hydroxylated (101) face of α-cristobalite SiO2 with 4.9 OH nm⁻² present as single silanols, band of the rock of CH3 bonded to N (mixed with the antisymmetric deformation of CH3 bonded to N; the highest in wavenumber of 3 such; 3 modes per cell) at the reacting site after the step Ge-O-H* + Hf(NMe2)4 → Ge-O-Hf(NMe2)3* + HNMe2 (earlier: GeCl4 binds at O-H and loses Cl as HCl, then H2O replaces the grafted group's Cl with OH, releasing HCl (three times)), lateral cell size 1.6 nm² | PBEsol (remark: not checked against measurements; the product may have lower forms) | surface-normal component of the infrared intensity per cell 15 km/mol